Calculations on Mg₅AgIn₂Ga₂ (space group P4/mbm) with DFT (r2SCAN) yield an absorption of a small sphere in water (400 to 700 nm) of 9.6 μm²/μm³ and an absorption of a small sphere in water (700 to 1350 nm) of 1.8 μm²/μm³.
With DFT (r2SCAN), we obtain for Ba₂Pt₄AuAs₃ (space group P4̄m2) an absorption of a small sphere in water (400 to 700 nm) of 20 μm²/μm³ and an absorption of a small sphere in water (700 to 1350 nm) of 8.3 μm²/μm³.
Calculations on rhombohedral CuTi₂S₄ with DFT (r2SCAN) yield an absorption of a small sphere in water (400 to 700 nm) of 18 μm²/μm³ and an absorption of a small sphere in water (700 to 1350 nm) of 5.7 μm²/μm³.
Calculations on Y₂HfAs₃ (space group P3̄m1) with DFT (r2SCAN) yield an absorption of a small sphere in water (400 to 700 nm) of 11 μm²/μm³ and an absorption of a small sphere in water (700 to 1350 nm) of 11 μm²/μm³.